DFT results

* MnAlB in C2/m, (001) biaxial strain, ε = +2.4%: GGA-PBEsol DOS within ~0.2 eV of EF 0.275 states/eV per atom, strain energy 12.76 meV per atom, half-trace of the in-plane stress tensor (compression negative) 7.915 GPa
* RuCu in Pm-3m: GGA-PBEsol DOS within ~0.2 eV of EF 1.280 states/eV per atom, average vF 3.700 10⁵ m/s